- TiPtPb (F-43m, No. 216): PET-OMAD-S (machine-learned potential) shear modulus (Hill average) 44.33 GPa, Young's modulus (Hill average) 119.8 GPa, elastic constant C11 182.2 GPa, elastic constant C12 110.0 GPa, elastic constant C44 50.84 GPa, Poisson's ratio (Hill average) 0.351
- Sc2TiP3 (P-3m1, No. 164): MACE-MPA-0 (machine-learned potential) shear modulus (Hill average) 84.02 GPa, Young's modulus (Hill average) 199.3 GPa, elastic constant C11 207.0 GPa, elastic constant C12 40.34 GPa, elastic constant C13 64.86 GPa, elastic constant C33 199.2 GPa
- Cs3H2F (Immm, No. 71): PET-MAD-S 1.6 (machine-learned potential) shear modulus (Hill average) 7.81 GPa, Young's modulus (Hill average) 19.37 GPa, energy relative to the Cmcm structure -1.04 meV/atom, Poisson's ratio (Hill average) 0.239, longitudinal speed of sound in a polycrystal 2.429 km/s, transverse speed of sound in a polycrystal 1.422 km/s
- C6H22F4N2Sn (P-1, No. 2): rVV10 shear modulus (Hill average) 6.70 GPa, Young's modulus (Hill average) 17.25 GPa, Poisson's ratio (Hill average) 0.288
- Fe3PtNi12 (P4/mmm, No. 123): EAM (force field) shear modulus (Hill average) 70.58 GPa, Young's modulus (Hill average) 186.2 GPa, elastic constant C11 221.5 GPa, elastic constant C12 147.0 GPa, elastic constant C13 149.9 GPa, elastic constant C33 208.7 GPa
- NiGaSn2O6 (R3, No. 146): CHGNet 0.3.0 (machine-learned potential) shear modulus (Hill average) 37.24 GPa, Young's modulus (Hill average) 100.6 GPa, elastic constant C11 176.4 GPa, elastic constant C12 110.4 GPa, elastic constant C13 78.16 GPa, elastic constant C33 141.9 GPa
- CdSn3S4 (R-3m, No. 166): PET-OMAD-S (machine-learned potential) shear modulus (Hill average) 22.63 GPa, Young's modulus (Hill average) 60.58 GPa, elastic constant C11 89.11 GPa, elastic constant C12 46.55 GPa, elastic constant C13 52.06 GPa, elastic constant C33 83.74 GPa
- KNbN2 (Fd-3m): PBEsol shear modulus (Hill average) 23.37 GPa, Young's modulus (Hill average) 64.94 GPa, elastic constant C11 114.4 GPa, elastic constant C12 89.42 GPa, elastic constant C44 35.49 GPa
- HfAlGe (Cmcm, No. 63): PET-OMat-S (machine-learned potential) shear modulus (Hill average) 60.01 GPa, Young's modulus (Hill average) 151.9 GPa, Poisson's ratio (Hill average) 0.266, longitudinal speed of sound in a polycrystal 4.695 km/s, transverse speed of sound in a polycrystal 2.653 km/s, elastic Debye temperature 334.9 K
- gallium arsenate (P21/c, No. 14), constrained to the ScAsO4 lattice: PBEsol shear modulus (Hill average) 93.27 GPa, Young's modulus (Hill average) 226.9 GPa, Poisson's ratio (Hill average) 0.217, longitudinal speed of sound in a polycrystal 6.835 km/s, transverse speed of sound in a polycrystal 4.111 km/s, elastic Debye temperature 618.9 K
- NaCuC2 (P4/mmm, No. 123): SevenNet-0 (machine-learned potential) shear modulus (Hill average) 22.14 GPa, Young's modulus (Hill average) 57.56 GPa, elastic constant C11 41.87 GPa, elastic constant C12 18.13 GPa, elastic constant C13 4.94 GPa, elastic constant C33 464.8 GPa
- BaCaAsH (P63mc): MACE-MPA-0 (machine-learned potential) shear modulus (Hill average) 17.64 GPa, Young's modulus (Hill average) 44.79 GPa, elastic constant C11 55.17 GPa, elastic constant C12 25.16 GPa, elastic constant C13 22.84 GPa, elastic constant C33 42.37 GPa
- Pt3PdCo4 (P4mm, No. 99): PET-OMat-S (machine-learned potential) shear modulus (Hill average) 90.04 GPa, Young's modulus (Hill average) 230.3 GPa, elastic constant C11 338.5 GPa, elastic constant C12 69.49 GPa, elastic constant C13 127.3 GPa, elastic constant C33 240.8 GPa
- chlorothiazide (C7H6ClN3O4S2) (P1, No. 1): r2SCAN+D3(BJ) shear modulus (Hill average) 9.22 GPa, Young's modulus (Hill average) 23.59 GPa, Poisson's ratio (Hill average) 0.279
- Hf5MoNi4 (P4/mmm): SevenNet-l3i5 (machine-learned potential) shear modulus (Hill average) 35.73 GPa, Young's modulus (Hill average) 99.57 GPa, elastic constant C11 209.9 GPa, elastic constant C12 124.2 GPa, elastic constant C13 131.2 GPa, elastic constant C33 207.4 GPa
- Ru2Ge (P-62m): MACE-MPA-0 (machine-learned potential) shear modulus (Hill average) 69.87 GPa, Young's modulus (Hill average) 190.1 GPa, elastic constant C11 287.9 GPa, elastic constant C12 192.4 GPa, elastic constant C13 190.8 GPa, elastic constant C33 320.7 GPa